r2SCAN+rVV10 predicts that the reaction Si-O + H2 → Si-H + H-O of one molecule with one Si-O bond in borosilicate glass with an atomic ratio B:Si = 4:15 (modeled as Si₃₀B₈O₇₂) (at one 1.63 Å bond picked for a low transition state and for a low product, with the attacked Si bonded to 4 O, and the leaving O to 1 B and 1 Si at an angle of 137° to the bond, with the molecule beside it, before it reacts) (remark: the glass is a bond-switching model) has a Si(attacked)–O(leaving) distance of 1.63 Å, a Si–H attack distance (target atom to the attacking atom of the molecule) of 3.02 Å, a distance between the attacking H of the molecule and the transferred H of 0.74 Å and an O···H distance (leaving atom to transferred atom) of 2.52 Å.

r2SCAN+rVV10 gives the reaction Si-O + HBr → Si-Br + H-O of one molecule with one Si-O bond in amorphous-phase Hf₂Si₂O₅N₂ (at one 1.6 Å bond picked for a low transition state and for a low product, with the attacked Si bonded to 3 O and 1 N, and the leaving O to 1 Si and 1 Hf at an angle of 137° to the bond, at the transition state) (remark: a learned potential made the glass; the highest of 2 saddles; the attacked bond doesn't fully break) a Si(attacked)–O(leaving) distance of 1.71 Å, an interatomic distance from the attacked Si center to the Br of the reacting molecule of 2.81 Å, a Br–H distance (Br from the molecule, H the transferred atom) of 2.00 Å and an O···H distance (leaving atom to transferred atom) of 1.02 Å.